Task: estimate the finite-field PBEsol result for those unreacted O-H bonds that were held in place (3 per cell) around the step O-H* + MoO2Cl2 → O-MoO2Cl* + HCl on hydroxylated hexagonal La2O3(0001), with 10.0 OH per nm² (1.2 nm² cell) (remark: not checked against measurements; one of several forms of this termination; the product may have lower forms; each bond is taken as a local mode).
Answer: ΣI_IR of their stretches (after the step, E ∥ surface normal) 28 km/mol

Task: estimate the finite-field PBEsol result for those unreacted O-H bonds that were held in place (2 per cell) around the step O-H* + Hf(OiPr)4 → O-Hf(OiPr)3* + iPrOH on α-cristobalite SiO2(101) with 4.9 single silanols per nm² (1.6 nm² cell) (remark: not checked against measurements; another conformer than in r2SCAN+rVV10; each bond is taken as a local mode).
Answer: integrated molar absorption coefficient summed over their IR stretching bands (before the step, field normal to the surface) 12 km/mol

Q: What does finite-field PBEsol give for those unreacted O-H bonds that were held in place (5 per cell) around the step O-H* + SiMe3(NMe2) → O-SiMe3* + HNMe2 on hydroxylated bixbyite Y2O3(111), with 3.1 bridging OH per nm² (1.9 nm² cell) (remark: not checked against measurements; the product may have lower forms; each bond is taken as a local mode)?
A: The ΣI_IR of their stretches (after the step, E ∥ surface normal) is 51 km/mol.

Task: estimate the finite-field PBEsol result for those unreacted O-H bonds that were held in place (7 per cell) around the step O-H* + SiMe3(NMe2) → O-SiMe3* + HNMe2 on (0001) surface of β-Si₃N₄ bearing 6.0 OH and 6.0 NH per square nanometer (1.5 nm² per periodic cell) (remark: not checked against measurements; each bond is taken as a local mode).
Answer: integrated molar absorption coefficient summed over their IR stretching bands (before the step, field normal to the surface) 121 km/mol